| Compound | Symmetry | System | lab value | Theory | Remark | Result |
|---|---|---|---|---|---|---|
| SrCa3Cd2 intermetallic | P6/mmm | - | - | r2SCAN | the magnetic order is undecided | highest magnetic moment on any atom 0.11 μ_B; Js 0.02 T; magnitude of the spin polarization at the Fermi level 5 % |
| Y2NS | R-3m | - | - | r2SCAN | - | incompressibility 126 GPa |
| mercury cadmium zinc antimonide (HgCd2ZnSb4) | Pc | temperature: 300 | - | r2SCAN | - | phonon thermal conductivity κph in the direction where it is highest, from the Boltzmann equation with r2SCAN at 300 K 0.75 W/m·K; κL (avg., isotopically pure, 300 K, r2SCAN-BTE) 0.67 W/m·K; Γ_4ph/Γ_total of heat-carrying phonons at 300 K (r2SCAN, BTE) 16.1 %; cutoff MFP giving half of the total lattice thermal conductivity at 300 K by the BTE with the r2SCAN meta-GGA 50.3 nm; κ_lat along the a axis at 300 K from the phonon Boltzmann equation in r2SCAN 0.69 W/m·K; κ_lat,b (300 K, BTE, r2SCAN) 0.75 W/m·K |
| BiV3O9 | C2221 | - | - | r2SCAN | - | electronic part of the relative permittivity at the r²SCAN level 4.41 |
| hafnium tin sulfide (HfSn2S4) | Pnma | (0 0 1) facet | - | r²SCAN+rVV10 | - | surface energy per unit area 0.34 J/m² |
| vanadium molybdenum hydride (V2Mo3H) | I-4m2 | - | - | PBEsol | - | formation energy per atom -0.13 eV per atom |
| magnesium indium boride (Mg2InB2) | R-3m | - | - | r²SCAN+rVV10 | - | formation energy per atom -0.13 eV per atom |
| strontium nickel oxide (Sr6Ni5O15) | R32 | - | - | r²SCAN+U | - | crystal density 5.46 g/cc; energy relative to competing phases 9 meV/atom |
| ZnGa2ZrN4 | I-42m | temperature: 300 | - | Boltzmann equation in PET-MAD, on a structure that the potential relaxed and DFT didn't | - | wave-like tunneling fraction of κL at 300 K from the Boltzmann transport equation with a machine learning potential 0.35 %; four-phonon scattering fraction for heat-carrying phonons at 300 K (BTE, MLIP) 3.8 %; phonon MFP at 50% of cumulative κL at 300 K from the Boltzmann transport equation with an MLIP 143.2 nm; lattice contribution to the a-axis thermal conductivity at 300 K (MLFF + BTE) 62.43 W/m·K; MLIP-based phonon thermal conductivity in the b direction at 300 K from Boltzmann transport theory 62.43 W/m·K; c-axis lattice thermal conductivity at 300 K from the Boltzmann transport equation with a machine-learned potential 58.63 W/m·K |
| Hf4C3Cl2 | P-3m1 | - | - | r²SCAN, from the optical spectrum | - | intraband plasma frequency 3.09 eV |
| magnesium telluride | P63mc | temperature: 300 | - | Boltzmann equation in PET-MAD, on a structure that the potential relaxed and DFT didn't | - | mean lattice thermal conductivity κL at 300 K (BTE, machine learning potential) 14.00 W/m·K; phonon thermal conductivity in the direction of highest conductivity at 300 K from Boltzmann transport calculations with an ML potential 16.38 W/m·K; lattice thermal conductivity along the least conductive direction at 300 K (BTE, machine-learned potential) 12.81 W/m·K; κL anisotropy (max/min) at 300 K from the phonon BTE with an ML potential 1.28; isotropic average of κl at 300 K in the absence of isotopic disorder (MLFF-based Boltzmann transport calculation) 14.58 W/m·K; average phonon broadening relative to mode frequency at 300 K from the BTE with a machine-learning force field 1.10 % |
| Nd3ON2 | Immm | - | - | r2SCAN | - | incompressibility 148 GPa |
| tantalum niobium oxide (Ta5Nb3O12) | P1 | - | - | r2SCAN | - | κ_lat along the a axis at 300 K from the phonon Boltzmann equation in r2SCAN 12.97 W/m·K; κ_lat,b (300 K, BTE, r2SCAN) 13.14 W/m·K; c-axis lattice thermal conductivity at 300 K from the Boltzmann transport equation with r2SCAN 14.21 W/m·K; cutoff MFP giving half of the total lattice thermal conductivity at 300 K by the BTE with the r2SCAN meta-GGA 149.1 nm; κL (avg., isotopically pure, 300 K, r2SCAN-BTE) 13.37 W/m·K; Γ_4ph/Γ_total of heat-carrying phonons at 300 K (r2SCAN, BTE) 1.6 % |
| rock-salt ZrN | Fm-3m | - | shear modulus 160 GPa, Young's modulus 510 GPa (fcc) | r2SCAN | - | shear modulus 157 GPa; elastic modulus (E) 392 GPa |
| Ti4NbC3N2 | R-3m | - | - | r2SCAN | - | average volume per atom 10.1 Å³/atom |
| vanadium monoboride (1 1 4) | I41/amd | - | - | r2SCAN | - | work function φ 4.13 eV |
| CrTiO2N | Cc | - | - | r2SCAN | - | incompressibility 228 GPa |
| lithium indium sulfide (LiIn2S4) | Fd-3m | (1 1 0) facet | - | r2SCAN | - | surface energy per unit area 0.14 J/m² |
| Cs2Nb(O2)F5 | Fmm2 | - | - | HSE06 | - | theoretical direct band gap 4.59 eV |
| LiCd3 intermetallic | Pm-3m | - | - | r²SCAN, for the best-conducting or the mean polarisation | - | lowest plasmon energy for the electric field along the most conductive direction or averaged over directions 8.34 eV |
| titanium niobium nitride (TiNbN2) | P63/mmc | - | - | r2SCAN | - | formation energy per atom -1.60 eV per atom |
| zinc sulfide | Pnma | - | ZnS (phase not stated): formation enthalpy -205.98 kJ/mol (298.15 K) | r²SCAN+D4 | - | formation energy per atom -0.86 eV per atom |
| TmTh2Pt2AgSn3 | Amm2 | - | - | r²SCAN+rVV10 | - | average volume per atom 23.1 Å³/atom |
| Cd3BeSe4 | P-43m | - | - | r²SCAN+rVV10 | - | net magnetic moment μ 0.00 μB/atom |
| BaAg9 | Cmmm | - | - | r²SCAN+rVV10 | - | crystal density 9.09 g/cc; energy relative to competing phases 24 meV/atom; cohesive energy 3.13 eV per atom; DOS(EF) 0.31 per eV per atom |
| TbGa3 | P63/mmc | (0001) surface | - | r2SCAN | - | work function φ 3.88 eV |
| pyrochlore calcium pyrotantalate (3 3 1) | - | - | - | r2SCAN | may be polar | surface energy per unit area 1.58 J/m² |
| cesium rubidium potassium oxide (Cs2Rb2K2O) | I41/acd | - | - | r2SCAN | - | crystal density 1.92 g/cc; energy relative to competing phases 41 meV/atom; cohesive energy 1.52 eV per atom; DOS(EF) 0.55 per eV per atom |
| Co5In11 | P2/m | - | - | r2SCAN | - | crystal density 8.12 g/cc; cohesive energy 3.09 eV per atom; DOS(EF) 0.118 per eV per atom |
| CaSnO3 | Cmcm | (130) surface | - | r2SCAN | - | surface energy per unit area 1.07 J/m² |
| tetragonal lanthanum vanadate | - | - | - | HSE06 | - | theoretical direct band gap 4.60 eV |
| iron nickel boride (FeNiB2) | I41md | - | - | r2SCAN | - | incompressibility 244 GPa |